Simulation summary

Formula & Space group & Theory & Result \\
\hline
MnNi3Ga & I4mm & r²SCAN & lattice mismatch strain on Si(001) (best symmetry-preserving match) 3.2 %; area of the smallest cell lattice-matched to silicon (001) to within 2% 237 Å²; misfit strain for the best simple symmetry-preserving match to Si(001) 3.2 %; lattice mismatch strain with Si(001) at the best simple match 3.2 % \\
anti-Ruddlesden-Popper Ca₄Sb₂O & I4/mmm, tetragonal & r²SCAN+rVV10 & lattice mismatch strain on Si(001) (best symmetry-preserving match) 16.4 %; area of the smallest cell lattice-matched to silicon (001) to within 2% 148 Å²; lattice mismatch strain with Si(001) at the best simple match 16.4 % \\
PbFCl-type yttrium sulfide fluoride & - & r²SCAN & lattice mismatch strain on Si(001) (best symmetry-preserving match) 1.8 %; area of the smallest cell lattice-matched to silicon (001) to within 2% 15 Å²; lattice mismatch strain with Si(001) at the best simple match 1.8 % \\
MnFe₆PtN₂ & I4/mmm, tetragonal & r²SCAN & lattice mismatch strain on Si(001) (best symmetry-preserving match) 0.7 %; area of the smallest cell lattice-matched to silicon (001) to within 2% 15 Å²; misfit strain for the best simple symmetry-preserving match to Si(001) 0.7 %; lattice mismatch strain with Si(001) at the best simple match 0.7 % \\
BaSrAl₂O₅ & P4/mmm, tetragonal & r²SCAN & lattice mismatch strain on Si(001) (best symmetry-preserving match) 1.0 %; area of the smallest cell lattice-matched to silicon (001) to within 2% 15 Å²; misfit strain for the best simple symmetry-preserving match to Si(001) 1.0 %; lattice mismatch strain with Si(001) at the best simple match 1.0 % \\